Calculations on the C_Si–H_i pair in β-N4Si3 (net spin 0 μB at charge +1 and 1 μB at charge 0) with HISS + one-dimensional multiphonon theory with HSE06 coupling (remark: one charge is never the lowest (negative U); one vibration describes it poorly; other routes probably dominate; such values missed their lab check badly, and real capture can be far faster) yield a direct multiphonon capture cross-section at 300 K (electron capture at charge +1) of 3e-23 cm².